DFT results

Within HSE06, Li2Nb2Se3O (P3m1, trigonal) is found to have a lowest Γ-point phonon frequency excluding acoustic modes (imaginary reported as negative) of -83.89 cm⁻¹. Within r2SCAN, ordered Ta1.5Nb1.5Pt (R32, rhombohedral) is found to have a volume per atom of 17.3 Å^3/atom. Within AM05, TiNbMoCu (F-43m, cubic) (+0.5% biaxial strain in the (001) plane) is found to have a volume per atom of 15.2 Å^3/atom. Within MS2, dicobalt silicide (P-62m, hexagonal) is found to have an average DOS within approximately ±0.2 eV of the Fermi level of 0.169 states/eV per atom, a DOS spin polarization near EF of 44.56 % and a largest local spin magnetic moment μ_spin of 1.273 Bohr magnetons. YAgPb2S4 (P2/m, monoclinic) was studied in LDA, where its ΔEf equals -0.97 eV/atom. ZrGaSi2 (I4/mmm, tetragonal) was studied in PET-OMAD-S (machine-learned potential) (remark: without LO-TO splitting), where its highest optical phonon frequency at Γ equals 276 cm⁻¹. ReTiMoS6 (P3m1) was studied in MS-B86bl (remark: doubtful), where its DOS spin polarization near EF equals 34.14 %. BaMgSe2 (Cmcm, orthorhombic) was studied in r2SCAN, where its effective mass of electrons equals 0.46 m₀. Sr2BeN2 (I4/mmm) was studied in LDA, where its lowest Γ-point phonon frequency excluding acoustic modes (imaginary reported as negative) equals 109.0 cm⁻¹. Within PBEsol, barium germanate (R-3, rhombohedral) (+1% biaxial strain in the (11-20) plane) is found to have an E(ε) − E(0) of 1.305 meV atom⁻¹ and a mean in-plane stress σ∥ (positive = tensile) of 1.465 GPa. Within PBEsol, NaAcPb2SeS3 (Immm, orthorhombic) is found to have a bulk modulus B of 52 GPa. Within PBEsol, HfZrMoCu (F-43m, cubic) is found to have a lowest Γ-point phonon frequency excluding acoustic modes (imaginary reported as negative) of 150.6 cm⁻¹, an electron-phonon coupling constant λ of 0.372 and a mean free path of electrons at 300 K of 5.818 nm. Within r2SCAN+D4, Cs2Li4AsSb (Pmm2, orthorhombic) is found to have an effective mass of electrons of 0.27 m₀. Si5GeS12 (C2) was studied in r2SCAN, where its volume per atom equals 25.9 Å^3/atom. Within LDA, CaRuO4F (C2/m) is found to have a magnetization M of 0.12 μ_B/atom. NiMoP2 (P63/mmc) was studied in PBEsol, where its volume per atom equals 13.1 Å^3/atom.